We ran ωB97X-D3(BJ) on gaseous GeClI2⁻ (singlet, anion of: chlorodiiodogermyl radical) and found that its charge on the Ge atom from Hirshfeld population analysis (HPA) is 0.03 e, its charge on the Cl atom from Hirshfeld population analysis (HPA) is -0.33 e and its Hirshfeld charge on each I atom is -0.35 e.